| Formula | Symmetry | Method | Remark | net magnetic moment μ [Bohr magnetons per atom] |
|---|---|---|---|---|
| Mn<sub>3</sub>Au<sub>4</sub>O<sub>8</sub> (manganese gold oxide) | P2/m | r2SCAN+U | the magnetic order is undecided | 0.00 |
| In<sub>2</sub>GeTe<sub>4</sub> | P6<sub>3</sub>/mmc | r2SCAN+rVV10 | - | 0.00 |
| VOSe | P21/c | r2SCAN+rVV10 | the magnetic order is undecided | 0.33 |
| CoTi<sub>2</sub>Te<sub>5</sub> (cobalt titanium telluride) | P6<sub>3</sub>/mmc | r2SCAN+rVV10 | the magnetic order is undecided | 0.00 |
| La<sub>2</sub>CdS<sub>4</sub> (lanthanum cadmium sulfide) | I-42d | r²SCAN | - | 0.00 |
| CaLaMo<sub>2</sub>O<sub>7</sub> (calcium lanthanum molybdenum oxide) | C2/c | r2SCAN+U | - | 0.27 |
| W<sub>5</sub>Ge<sub>3</sub> (tungsten germanide) | I4/mcm | r²SCAN | - | 0.00 |
| AuBiYEuO<sub>6</sub> | P-1 | r²SCAN | the magnetic order is undecided | 0.60 |
| SrLa<sub>2</sub>CoO<sub>6</sub> (strontium lanthanum cobalt oxide) | Cmcm | r2SCAN+U | - | 0.00 |
| TiNiSiO<sub>5</sub> | Cc | r2SCAN+U | the magnetic order is undecided | 0.00 |
| Cu<sub>3</sub>NiO<sub>6</sub> (copper nickel oxide) | P-3m1 | r2SCAN+U | the magnetic order is undecided | 0.10 |
| Zr-Os-Zn compound Zr<sub>2</sub>Os<sub>3</sub>Zn | P6<sub>3</sub>/mmc | r²SCAN | - | 0.25 |